Simulation summary

* bare (100) face of TiN, reaction 2 PC6H6O3* → PC6H6O2* + PC6H5O3* + HO* at a full inhibitor layer of phenylphosphonic acid (bound by PhPO3H2 → PC6H6O3* + ½ H2; 4.5 per nm²), supercell area of 1.78 nm²: r²SCAN+rVV10 (remark: this method missed its lab check on layers' densities and losses; a higher saddle may lie on the way; other bonds change too) ΔE‡ 2.06 eV
* amorphous Al2O3 with 7.2 OH per nm², carrying the product of O-H* + MoCp2H2 → O-MoH2(C5H5)* + CpH, reaction MoH2(C5H5)* + H2 → MoH3(C5H5)* + H* (with that H on an atom that held the fragment), supercell area of 1.11 nm²: r²SCAN+rVV10 (remark: not checked against measurements; one patch of a glass that a learned potential made; the slab has a lower form) activation barrier relative to the adsorbed state 1.08 eV, apparent activation energy relative to the separated reactants 0.98 eV, reaction energy with the products still adsorbed, referenced to the separated reactants 0.43 eV